Computed values

* Sc3As2 [R-3m]: HSE (remark: without LO-TO splitting) highest optical phonon frequency at Γ 263 cm-1
* MoZn4 [Im-3m]: MACE-MPA-0 (machine-learned potential) (remark: without LO-TO splitting) highest optical phonon frequency at Γ 255 cm-1
* Sr2CaSnTe2Se2 [P2/m], +1.2% shear strain between [001] and [010]: GGA-PBEsol (remark: without LO-TO splitting) highest optical phonon frequency at Γ 213 cm-1
* Ag2HgSnS2Se2 [Fmm2], -2.4% biaxial strain in the (001) plane: PET-OMAD-S (machine-learned potential) (remark: without LO-TO splitting) highest optical phonon frequency at Γ 312 cm-1
* ordered Mg0.5Zn0.5Te [P-4m2]: GGA-PBEsol (remark: without LO-TO splitting) highest optical phonon frequency at Γ 274 cm-1
* Hf4RuAl [I422]: GGA-PBEsol (remark: without LO-TO splitting) highest optical phonon frequency at Γ 360 cm-1
* Ga2AlSbAs2 [Cm]: GGA-PBEsol (remark: without LO-TO splitting) highest optical phonon frequency at Γ 349 cm-1
* AuGaTe2 [P1], -0.5% biaxial strain in the (001) plane: rVV10 (remark: without LO-TO splitting) highest optical phonon frequency at Γ 219 cm-1
* Ag2TlBiCl6 [R3], +1% biaxial strain in the (0001) plane: GGA-PBEsol (remark: without LO-TO splitting) highest optical phonon frequency at Γ 249 cm-1
* Mg4As2O [I4/mmm]: HSE (remark: without LO-TO splitting) highest optical phonon frequency at Γ 510 cm-1
* Bi3O4Br [P4/mmm]: SevenNet-0 (machine-learned potential) (remark: without LO-TO splitting) highest optical phonon frequency at Γ 496 cm-1
* α-cobalt [P6_3/mmc]: HSE (remark: doubtful: it relaxed to a cell whose proportions differ from the given one's by over 8%; without LO-TO splitting) highest optical phonon frequency at Γ 259 cm-1
* B4P2AsSb [Amm2], at 2.5 GPa: GGA-PBEsol (remark: without LO-TO splitting) highest optical phonon frequency at Γ 762 cm-1
* GaBr2I [C2/m], at 4 GPa: PET-OMAD-S+D3(BJ) (machine-learned potential) (remark: without LO-TO splitting) highest optical phonon frequency at Γ 321 cm-1
* AgGaSeTe [Cc], at 3 GPa: HSE (remark: without LO-TO splitting) highest optical phonon frequency at Γ 253 cm-1
* SnAs2O6F2 [P-3m1]: HSE06+D3 (remark: without LO-TO splitting) highest optical phonon frequency at Γ 1059 cm-1
* NbCo3Al2 [P4/mmm]: LDA (remark: without LO-TO splitting) highest optical phonon frequency at Γ 394 cm-1
* Fr5CuO2Te [P4/mmm]: GGA-PBEsol (remark: without LO-TO splitting) highest optical phonon frequency at Γ 603 cm-1
* Ni3Sn [P63/mmc], +1.2% uniaxial strain along [1-100]: r²SCAN (remark: without LO-TO splitting) highest optical phonon frequency at Γ 271 cm-1
* YAlF6 [Fm-3m], +3% biaxial strain in the (001) plane, other dimensions held: GGA-PBEsol (remark: without LO-TO splitting) highest optical phonon frequency at Γ 599 cm-1
* ordered TiTa0.5Nb1.5 [Cmmm], on the lattice of Ti2TaMo3: HSE (remark: without LO-TO splitting) highest optical phonon frequency at Γ 246 cm-1
* EuAgSeF [P4/nmm], +1% uniaxial strain along [110]: HSE (remark: without LO-TO splitting) highest optical phonon frequency at Γ 275 cm-1
* RuPSe [P2_1/c], at 9 GPa: GGA-PBEsol (remark: without LO-TO splitting) highest optical phonon frequency at Γ 423 cm-1
* Cu3AsO2Se2 [C2]: MACE-MPA-0 (machine-learned potential) (remark: without LO-TO splitting) highest optical phonon frequency at Γ 634 cm-1